First-principles data

polar orthorhombic HfO$_{2}$ (Pca2$_{1}$), complex formed by a fluorine-on-oxygen substitution and a missing oxygen atom, charge 0, spin 1/2, on the O site with 3 Hf at a mean 2.10 Å and the O site with 4 Hf at a mean 2.18 Å, about C1 symmetry, nucleus: Hf with 6 O at 2.09 to 2.23 Å, 3.33 Å from the atom with the most spin | PBEsol on HSE06 geometries (remark: hardly checked against measurements for such a metal; the electron may be partly the host's own; the orbital term is left out, and may be large; the isotropic part lacks core polarization) | isotropic hyperfine coupling constant of ¹⁷⁷Hf -7.09 MHz | ¹⁷⁷Hf anisotropic hyperfine parameter b (A∥ = a + 2b) 4.85 MHz